## intralayer interstitial Ru in free-standing monolayer MoS2 (2H phase)
r2SCAN+rVV10 results
q at EF = E_VBM + Eg/2: 0.00 e